Within r²SCAN, a twin boundary on the (437̄3) plane of hcp Ru (remark: a lower structure may exist) is found to have a minimum Ru–Ru separation of 2.37 Å.